Q: What does r2SCAN give for Cs₂Sb₄O₁₁ in C2/m, monoclinic?
A: The lattice thermal conductivity in its best direction at 300 K by the Boltzmann equation in r2SCAN is 2.91 W/(m K).

Task: estimate the HSE06, on the structure from r2SCAN, of the electrons alone, at long wavelengths result for NiGeO₃ in R3̄, rhombohedral.
Answer: birefringence 0.003 and refractive index 2.015

Q: What does HSE06 give for ScMo₂O₆ in P4₂/mnm, tetragonal (remark: the magnetic order is undecided)?
A: The net moment is 0.33 μB/atom.

Task: estimate the r2SCAN result for Ga3O3N in R-3m.
Answer: density 6.25 g/cm³, energy above competing phases 46 meV/atom and cohesive energy 4.71 eV/atom